{"compound": "Ti3Te5(01-1) surface", "space_group": "P-1", "system": "a half layer of Ti termination above 5 Te, Ti and 3 Ti", "method": "r²SCAN+rVV10", "directionally averaged tensile surface stress [N/m]": 0.1}
{"compound": "B2 ruthenium aluminide(110) surface", "space_group": "Pm-3m", "system": "RuAl termination above RuAl", "method": "r2SCAN meta-GGA", "directionally averaged tensile surface stress [N/m]": 3.3}
{"compound": "Heusler Co2FeGe", "space_group": "Fm-3m", "system": "(100) surface, ending in half a plane of FeGe over 2 Co", "method": "r2SCAN meta-GGA", "directionally averaged tensile surface stress [N/m]": 3.0}
{"compound": "Nb2Cr2C3", "space_group": "C2/m", "system": "(31-1) surface, ending in Cr over Nb2C3", "method": "r2SCAN meta-GGA", "directionally averaged tensile surface stress [N/m]": 2.2}
{"compound": "6H-SrIrO3", "space_group": "C2/c", "system": "(010) surface, ending in half a plane of SrIrO over 2 O", "method": "r2SCAN meta-GGA", "directionally averaged tensile surface stress [N/m]": 0.0}
{"compound": "Ca4In2N(103) surface", "space_group": "I41/amd", "system": "Ca2In termination above Ca2InN", "method": "r2SCAN meta-GGA", "directionally averaged tensile surface stress [N/m]": 0.5}
{"compound": "BaAu2GeTe4(001) surface", "space_group": "I222", "system": "AuTe2 termination above BaGe", "method": "r²SCAN+rVV10", "directionally averaged tensile surface stress [N/m]": 0.8}
{"compound": "orthorhombic LaTiO3", "space_group": "Pnma", "system": "(001) surface, ending in 2 O over O", "method": "r2SCAN meta-GGA", "directionally averaged tensile surface stress [N/m]": 2.6}